Q: What does hybrid DFT (HSE06) give for TiGeO4 (space group C2/m) (C2/m order with 75% unlike pairs) (remark: doubtful: it includes the strain energy of another functional's geometry)?
A: The E_rel (reference: C2/m ordering, 25% unlike pairs) is -9.321 meV per atom.